First-principles data

bixbyite In2O3 in Ia-3, Mn replacing In, charge +1, spin 3/2, on the In site with 6 O at a mean 2.18 Å, about S6 symmetry, nucleus: In with 6 O at 2.12 to 2.28 Å, 3.31 Å from the atom with the most spin, mean of 6 alike; PBEsol on HSE06 geometries (remark: the isotropic part lacks core polarization); ¹¹⁵In isotropic hyperfine constant: 46.3 MHz; ¹¹⁵In anisotropic HF coupling A_aniso (A∥ = A_iso + 2A_aniso): 1.88 MHz
GaInO4Zn in P2/m, vacancy-vacancy pair (V(Zn)–V(Zn)), Ga and Zn ordered in rows, charge -1, spin 1/2, about C1 symmetry, nucleus: In with 6 O at 2.08 to 2.27 Å, 2.27 Å from the atom with the most spin; HSE06 hybrid DFT (remark: the isotropic part lacks core polarization); ¹¹⁵In isotropic hyperfine constant: -47.4 MHz; ¹¹⁵In anisotropic HF coupling A_aniso (A∥ = A_iso + 2A_aniso): 2.27 MHz
zinc-blende InP in F-43m, vacancy of P, charge +2, spin 1/2, about C3v symmetry, nucleus: In with 3 P at 2.51 Å, with the most spin, mean of 3 alike; HSE06 hybrid DFT (remark: this charge is never the stable one; the isotropic part lacks core polarization); ¹¹⁵In isotropic hyperfine constant: 121 MHz; ¹¹⁵In anisotropic HF coupling A_aniso (A∥ = A_iso + 2A_aniso): 41.0 MHz
diamond cubic Si in Fd-3m, In on Si's site next to interstitial Si, charge 0, spin 1/2, about Cs symmetry, nucleus: In with 5 Si at 2.44 to 2.79 Å, part of the defect, 2.52 Å from the atom with the most spin; HSE06 hybrid DFT (remark: probably depends on the cell's size; the isotropic part lacks core polarization); ¹¹⁵In isotropic hyperfine constant: 31.7 MHz; ¹¹⁵In anisotropic HF coupling A_aniso (A∥ = A_iso + 2A_aniso): 17.4 MHz